Calculated properties

| Crystal | Space group | Functional | Result |
|---|---|---|---|
| Pt-Pd compound PtPd | Pmmn | rMS-RPBEl | DOS within ~0.2 eV of E_F 1.864 states/eV per atom; average Fermi velocity 2.775 10⁵ m/s |
| Mg-Pt-In compound MgPt2In | Pmm2 | DFT-PBEsol | bulk modulus 153 GPa |